Computed values

1. orthorhombic Cs₂Li₃GaO₄ (space group Ibam): GW (G0W0@r²SCAN) calculated largest gap near E_F 6.221 eV, calculated energy gap between occupied and unoccupied states 6.221 eV
2. trigonal Mg₂SiO₄ (space group P3̄m1): HSEsol calculated largest gap near E_F 6.709 eV, calculated energy gap between occupied and unoccupied states 6.709 eV [experimental value: Mg2SiO4 (forsterite, Pnma): optical gap = 7.5 eV (single crystal, onset of absorption, possibly excitonic, band gap may be higher, optical transmission)]
3. cubic LiLaPtSn (space group F4̄3m), Ag incorporated on the Pt sublattice, substitution level 1/8: DFT-HSE06 calculated largest gap near E_F 0.686 eV, calculated energy gap between occupied and unoccupied states 0.000 eV
4. hexagonal CdO (space group P6₃mc), neutral vacancy on the O sublattice (site 2 of 2), calculated in a cell of 32 atoms: DFT-HSE06 calculated largest gap near E_F 1.024 eV, calculated energy gap between occupied and unoccupied states 1.024 eV [experimental value: CdO (Fm-3m): optical gap = 2.3 eV (undoped)]